Simulation summary

Within harmonic transition-state theory on r2SCAN+rVV10//rev-vdW-DF2, the reaction Al(CH3CH(CH2)CH3)(acac)* → Al(acac)* + CH3CH(CH2)CH3* on Al/Ni-terminated NiAl(110) (acac: acetylacetonate) (remark: the same calculation in rev-vdW-DF2 missed its lab check on barriers) is found to have a log10 k_fwd (s⁻¹) at 200 °C of 2.9, a log10 k_fwd (s⁻¹) at 300 °C of 4.7, a log10 k_fwd (s⁻¹) at 400 °C of 5.9 and a log10 of the reverse rate constant in s⁻¹ at 300 °C, per site at unit coverages of 9.1.

an isolated neutral Mo–Ru atom pair (lowest electronic state found) was studied in scalar-relativistic r2SCAN, where its energy of the next electron configuration found above the lowest at 0.35 Å separation equals 0.80 eV, its energy of the next electron configuration found above the lowest at 0.4 Å separation equals 0.14 eV, its energy of the next electron configuration found above the lowest at 0.45 Å separation equals 0.30 eV, its energy of the next electron configuration found above the lowest at 0.5 Å separation equals 0.36 eV, its energy of the next electron configuration found above the lowest at 0.6 Å separation equals 0.04 eV and its energy of the next electron configuration found above the lowest at 0.7 Å separation equals 0.14 eV.